First-principles data

Pb3O2(SO4) (space group #11) by r2SCAN+rVV10 → avg. Bader vol. (Pb) 23.1 Å^3, avg. Bader vol. (S) 3.6 Å^3, avg. Bader vol. (O) 14.6 Å^3
Mn2NiSb6 (space group #162) by DFT-r2SCAN → avg. Bader vol. (Mn) 13.7 Å^3, avg. Bader vol. (Ni) 15.2 Å^3, avg. Bader vol. (Sb) 27.9 Å^3